DFT results

Within DFT (PBEsol), Ga2AlPAs2 (#119) is found to have a K_0 of 75 GPa.
the Fe-Ni-Cu compound FeNi2Cu (#160) was studied in EAM (force field), where its K_0 equals 146 GPa.
Within PET-OMat-S (machine-learned potential), Zn3B2Ge3C2 (#187) is found to have a K_0 of 101 GPa.
the lithium silver tantalum oxide LiAgTa2O6 (#146) was studied in MACE-MPA-0 (machine-learned potential), where its K_0 equals 112 GPa.